DFT results

O dangling bond on a single Hf with the O exchanged for Cl, near the interface of amorphous HfO2 deposited on monolayer WS2, in the amorphous HfO2, 2.0 Å away from interface 1 by HSE06+D3(BJ) (remark: one site in one model; not checked against measurements) → passivation reaction energy (negative if exothermic) exchanging atoms with Cl2 molecules and O2 molecules (Fermi level at mid-gap of monolayer WS2) -1.07 eV